| crystal | theory | remark | result |
|---|---|---|---|
| AgInTe2(110)/ZrSe3(001) heterojunction | r2SCAN+rVV10 with HSE06 band edges | - | hole barrier from AgInTe2 into ZrSe3 0.429 eV; electron barrier from ZrSe3 into AgInTe2 0.279 eV |
| Pd(110) on Pb3O4(100) | r2SCAN+rVV10 with HSE06 band edges | this method failed a lab check: a barrier's change between two metals on one substrate | n-type SBH 0.259 eV; p-type SBH 1.48 eV |
| Pd(111) on top of ZnAl2O4(001) | r2SCAN+rVV10 | - | interfacial spacing d 2.35 Å |
| AuZn(110) with a Ti(0001) overlayer, lattice match 4 | r2SCAN+rVV10 | - | interfacial work of separation 3.88 J m⁻²; shortest nearest-neighbor distance across the interface 2.69 Å; contact potential difference -0.291 eV |
| a-SiO2/a-HfO2 (oxide layer: 50% Al + 50% Be) | DFT (r2SCAN) | a learned potential made the glass | ΔVth 0.257 V; thickness increase 1.53 Å; E_form per cation w.r.t. crystalline oxide 0.467 eV |
| SrTiO3(110) with a Pt(110) overlayer, lattice match 2 | r2SCAN+rVV10 | - | shortest nearest-neighbor distance across the interface 1.98 Å; dipole-induced potential shift at the interface 0.770 eV |
| 1L-PtSTe/1L-Mo0.5W0.5Se2 | r2SCAN+rVV10 with HSE06 band edges | this method failed a lab check: barrier for holes | hole barrier from Mo0.5W0.5Se2 into PtSTe -0.406 eV |
| CuInS2(110) with a Pt(110) overlayer | r2SCAN+rVV10 | this method failed a lab check: work of separation | interfacial work of separation 2.35 J m⁻² |